First-principles data

compound & symmetry & case & experimental value & theory & remark & result \\
\hline
Ca3WO6 & C2/m & - & - & PET-MAD-S 1.6+D3(BJ) (machine-learned potential) & - & lowest Γ-point phonon frequency excluding acoustic modes (imaginary reported as negative) 30.63 cm-1 \\
TaLaSr$_2$O$_6$ & R$\bar{3}$ & - & - & r2SCAN & - & lowest Γ-point phonon frequency excluding acoustic modes (imaginary reported as negative) 73.59 cm-1; average high-frequency dielectric constant 4.090; polarization-averaged long-wavelength refractive index 2.022; n$_e$ − n$_o$ -0.025 \\
Sr$_4$B$_2$O$_6$BrCl & P3m1 & at the lattice parameters of Ba$_4$B$_2$O$_6$BrCl & - & r2SCAN+D3(BJ)-ATM & - & lowest Γ-point phonon frequency excluding acoustic modes (imaginary reported as negative) 40.57 cm-1; average high-frequency dielectric constant 2.711; polarization-averaged long-wavelength refractive index 1.647; n$_e$ − n$_o$ -0.063 \\
Ba3AlO & Pm-3m & - & - & PET-OMAD-S (machine-learned potential) & - & lowest Γ-point phonon frequency excluding acoustic modes (imaginary reported as negative) 26.66 cm-1 \\
Ti$_5$Sc & P$\bar{6}$2m & at the lattice parameters of ScZr$_5$ & - & PET-OMAD-S (machine-learned potential) & - & lowest Γ-point phonon frequency excluding acoustic modes (imaginary reported as negative) -30.56 cm-1 \\
CrRbS$_2$ & R3m & +2% biaxial strain parallel to (10$\bar{1}$0) & - & PBEsol & - & lowest Γ-point phonon frequency excluding acoustic modes (imaginary reported as negative) 77.65 cm-1 \\
Zn$_2$PdBaSi & I4mm & strained +4.5% in shear between [110] and [001] & - & PBEsol & - & lowest Γ-point phonon frequency excluding acoustic modes (imaginary reported as negative) 76.46 cm-1 \\
CsCl-type cobalt monosilicide & Pm$\bar{3}$m & strained +2.25% in shear between [001] and [110] & - & r2SCAN & - & lowest Γ-point phonon frequency excluding acoustic modes (imaginary reported as negative) 267.9 cm-1 \\
Y$_2$SeO$_5$ & Aem2 & at the lattice parameters of Bi$_2$SeO$_5$ & - & SevenNet-l3i5+D3(BJ) (machine-learned potential) & - & lowest Γ-point phonon frequency excluding acoustic modes (imaginary reported as negative) -85.43 cm-1 \\
CdSrBaAs$_2$ & Cmc2$_1$ & -3% biaxial strain parallel to (001) & - & PBEsol & - & lowest Γ-point phonon frequency excluding acoustic modes (imaginary reported as negative) 61.57 cm-1 \\
Pt$_3$Co & Pm$\bar{3}$m & strained +2.4% in shear between [110] and [001] & - & PBEsol & - & lowest Γ-point phonon frequency excluding acoustic modes (imaginary reported as negative) 116.4 cm-1 \\
cesium pentafluoroaluminate & P4/mmm & - & - & PBEsol+D3(BJ) & - & lowest Γ-point phonon frequency excluding acoustic modes (imaginary reported as negative) 60.97 cm-1 \\
AlSc$_2$N$_3$ & I4/mmm & - & - & r2SCAN & doubtful: two programs disagree under PBEsol & lowest Γ-point phonon frequency excluding acoustic modes (imaginary reported as negative) -28.37 cm-1 \\
ordered Sn$_{0.8}$Ge$_{0.2}$Se & R$\bar{3}$m & - & - & optB88-vdW & - & lowest Γ-point phonon frequency excluding acoustic modes (imaginary reported as negative) -71.53 cm-1 \\
ZnCd$_2$F$_6$ & P$\bar{3}$m1 & - & - & r2SCAN & - & lowest Γ-point phonon frequency excluding acoustic modes (imaginary reported as negative) -166.5 cm-1; average high-frequency dielectric constant 2.878; polarization-averaged long-wavelength refractive index 1.696; n$_e$ − n$_o$ 0.033 \\
monoclinic double perovskite CrSr$_2$SbO$_6$ & C2/m & - & - & PET-OMat-S (machine-learned potential) & - & lowest Γ-point phonon frequency excluding acoustic modes (imaginary reported as negative) 68.43 cm-1 \\
CdPtW & P4/nmm & - & - & MACE-MPA-0 (machine-learned potential) & - & lowest Γ-point phonon frequency excluding acoustic modes (imaginary reported as negative) 12.11 cm-1 \\
nickel(II) tungstate & P2/c & +1.5% (010) biaxial strain, out-of-plane dimension fixed & - & MACE-MPA-0 (machine-learned potential) & not the ground state & lowest Γ-point phonon frequency excluding acoustic modes (imaginary reported as negative) 100.6 cm-1 \\
Pt$_5$PdCo$_2$ & I4/mmm & - & - & HSE06 & - & lowest Γ-point phonon frequency excluding acoustic modes (imaginary reported as negative) 68.00 cm-1 \\
high-pressure delta-vanadia & - & +4.5% biaxial strain parallel to (010) & unstrained V2O5 (Pmmn): electronic permittivity = 4, refractive index = 2.42 & r2SCAN & - & lowest Γ-point phonon frequency excluding acoustic modes (imaginary reported as negative) 48.89 cm-1; average high-frequency dielectric constant 7.421; polarization-averaged long-wavelength refractive index 2.724 \\
InZn$_3$Ba & I4mm & - & - & r2SCAN & - & lowest Γ-point phonon frequency excluding acoustic modes (imaginary reported as negative) 40.23 cm-1 \\
Pb3SnO6 & R-3 & - & - & r2SCAN & - & lowest Γ-point phonon frequency excluding acoustic modes (imaginary reported as negative) 65.07 cm-1; average high-frequency dielectric constant 6.453; polarization-averaged long-wavelength refractive index 2.540 \\
Rh2CuAl & I4/mmm & on the lattice of Pt2CuAl & - & HSE06 & - & lowest Γ-point phonon frequency excluding acoustic modes (imaginary reported as negative) 108.9 cm-1 \\
CuCsSe & Cmcm & -2.4% uniaxial strain parallel to [100] & - & PBE0+SOC & - & lowest Γ-point phonon frequency excluding acoustic modes (imaginary reported as negative) 23.89 cm-1 \\